Simulation summary

Hf2Y2O7 gate dielectric on 4H-SiC by r²SCAN (remark: a learned potential made the glass) -> dielectric layer mass density 7.044 g/cm³, high-frequency dielectric constant of the insulator 3.930
amorphous Si0.6Hf0.4O1.22N0.52 on 4H-SiC by r²SCAN (remark: a learned potential made the glass) -> dielectric layer mass density 5.066 g/cm³, high-frequency dielectric constant of the insulator 3.381
Ho2O3 gate dielectric on Ge by r²SCAN (remark: a learned potential made the glass; this method failed its lab check) -> dielectric layer mass density 8.359 g/cm³, high-frequency dielectric constant of the insulator 3.783
Si0.8Al0.2O0.42N0.99 gate dielectric on GaN by r²SCAN (remark: a learned potential made the glass) -> dielectric layer mass density 2.652 g/cm³, high-frequency dielectric constant of the insulator 3.278
Hf0.8Al0.2O1.9 gate dielectric on 3C-SiC by r²SCAN (remark: a learned potential made the glass; this method failed its lab check) -> dielectric layer mass density 7.823 g/cm³, high-frequency dielectric constant of the insulator 3.777
Hf0.9Sr0.1O1.9 gate dielectric on 4H-SiC by r²SCAN (remark: a learned potential made the glass) -> dielectric layer mass density 8.561 g/cm³, high-frequency dielectric constant of the insulator 3.993
Ga2Si2O7 gate dielectric on monolayer WSe2 by r²SCAN (remark: a learned potential made the glass; this method failed its lab check) -> dielectric layer mass density 3.171 g/cm³, high-frequency dielectric constant of the insulator 2.478
La0.7Ga0.3O1.5 gate dielectric on 4H-SiC by r²SCAN (remark: a learned potential made the glass) -> dielectric layer mass density 5.766 g/cm³, high-frequency dielectric constant of the insulator 3.942
Dy0.9Al0.1O0.91N0.39 gate dielectric on GaN by r²SCAN (remark: a learned potential made the glass) -> dielectric layer mass density 7.952 g/cm³, high-frequency dielectric constant of the insulator 4.582
Hf0.8Ga0.2O1.9 gate dielectric on 4H-SiC by r²SCAN (remark: a learned potential made the glass) -> dielectric layer mass density 8.430 g/cm³, high-frequency dielectric constant of the insulator 4.051
P0.7La0.3O2.2 gate dielectric on 4H-SiC by r²SCAN (remark: a learned potential made the glass) -> dielectric layer mass density 3.202 g/cm³, high-frequency dielectric constant of the insulator 2.494
amorphous Sn0.6Ta0.4O2.2 on GaN by r²SCAN (remark: a learned potential made the glass) -> dielectric layer mass density 6.333 g/cm³, high-frequency dielectric constant of the insulator 3.767
Al0.6Hf0.4O1.7 gate dielectric on GaN by r²SCAN (remark: a learned potential made the glass) -> dielectric layer mass density 5.740 g/cm³, high-frequency dielectric constant of the insulator 3.253
B0.9Ca0.1O1.45 gate dielectric on GaSb by r²SCAN (remark: a learned potential made the glass; this method failed its lab check) -> dielectric layer mass density 1.731 g/cm³, high-frequency dielectric constant of the insulator 2.032
Hf0.6Sc0.4O1.54N0.17 gate dielectric on GaN by r²SCAN (remark: a learned potential made the glass) -> dielectric layer mass density 7.203 g/cm³, high-frequency dielectric constant of the insulator 4.436
B0.7Sc0.3O0.91N0.39 gate dielectric on GaN by r²SCAN (remark: a learned potential made the glass) -> dielectric layer mass density 2.349 g/cm³, high-frequency dielectric constant of the insulator 3.078
amorphous Si0.9Mg0.1O1.9 on monolayer MoS2 by r²SCAN (remark: a learned potential made the glass; this method failed its lab check) -> dielectric layer mass density 2.335 g/cm³, high-frequency dielectric constant of the insulator 2.215
amorphous La0.7Sr0.3O1.35 on GaN by r²SCAN (remark: a learned potential made the glass) -> dielectric layer mass density 5.255 g/cm³, high-frequency dielectric constant of the insulator 3.734
Al0.1B0.9N gate dielectric on GaN by r²SCAN (remark: a learned potential made the glass) -> dielectric layer mass density 2.084 g/cm³, high-frequency dielectric constant of the insulator 3.630
amorphous La0.7Si0.3O1.65 on 4H-SiC by r²SCAN (remark: a learned potential made the glass) -> dielectric layer mass density 5.313 g/cm³, high-frequency dielectric constant of the insulator 3.626
amorphous Be0.6Zr0.4O1.4 on InP by r²SCAN (remark: a learned potential made the glass; this method failed its lab check) -> dielectric layer mass density 4.107 g/cm³, high-frequency dielectric constant of the insulator 3.700
AlYO3 gate dielectric on Si by r²SCAN (remark: a learned potential made the glass; this method failed its lab check) -> dielectric layer mass density 4.063 g/cm³, high-frequency dielectric constant of the insulator 3.221
Si0.6Mg0.4O1.6 gate dielectric on Si by r²SCAN (remark: a learned potential made the glass; this method failed its lab check) -> dielectric layer mass density 2.463 g/cm³, high-frequency dielectric constant of the insulator 2.311
Zr0.4Si0.6O2 gate dielectric on GaAs by r²SCAN (remark: a learned potential made the glass; this method failed its lab check) -> dielectric layer mass density 3.211 g/cm³, high-frequency dielectric constant of the insulator 2.837